DFT results

HfZr₂Ag, slab model of the (110) surface, approximately 9 Å thick, with Nb on the outermost Zr sites | PBEsol+DMFT | largest local d moment surviving at long times in the paramagnet: 0.653 Bohr magnetons | maximum equal-time d-shell moment: 1.954 Bohr magnetons | effective mass enhancement: 1.271
Zr₂MoGe₂ (P4/mbm, #127), (100) surface, 13.6 Å thick | DFT-r2SCAN | density of states within about 0.2 eV of the Fermi energy: 0.648 states/eV per atom
Pd₂AuBi₄ (R-3m, #166), neutral Pd antisite on the Au site (PdAu), 28-atom cell, μi = μi(pure element) | rev-vdW-DF2 (remark: doubtful: it includes the strain energy of another functional's geometry) | E_form: -0.31 eV
CuGe₂P₃ (Cc, #9), neutral Ge antisite on the P site (GeP) (site 2 of 3), 36-atom cell, μi = μi(pure element) | PET-OMAD-S (machine-learned potential) | E_form: 0.45 eV
MnFe2Ge (F-43m), (110) surface, 7.9 Å film | DFT-PBEsol | E_surf: 2.14 J m-2
TiNbCN (I4₁md, #109), (110) surface, 6.1 Å thick | DFT-r2SCAN | density of states within about 0.2 eV of the Fermi energy: 0.428 states/eV per atom
Fe2Co3Ni2 (R3m), (11-20) surface, 6.2 Å film | PET-OMat-S (machine-learned potential) | E_surf: 2.42 J m-2
Ta4FeP (P4/mcc), neutral Fe-on-Ta antisite, 24-atom cell | DFT (LDA) | density of states within about 0.4 eV of the Fermi energy: 0.869 states/eV per atom | near-EF spin polarization: -2.99 % | total spin moment ms of the cell: 1.081 Bohr magnetons | largest on-site spin moment: 1.457 Bohr magnetons
NbTa₆W₂ (Immm, #71) | MACE-MPA-0 (machine-learned potential) | mean atomic volume: 17.7 A^3/atom
La3W2N6 (I4/mmm), neutral La interstitial, 33-atom cell | DFT-r2SCAN | density of states within about 0.4 eV of the Fermi energy: 0.313 states/eV per atom
TmSb (Fm-3m, #225), (001) surface, 12.2 Å thick | DFT-PBEsol | density of states within about 0.2 eV of the Fermi energy: 5.026 states/eV per atom | near-EF spin polarization: -86.02 % | largest on-site spin moment: 1.467 Bohr magnetons
Ta5GaB2 (Fmmm), neutral Ga-on-Ta antisite (14-fold site), 32-atom cell | DFT (LDA) | density of states within about 0.4 eV of the Fermi energy: 0.407 states/eV per atom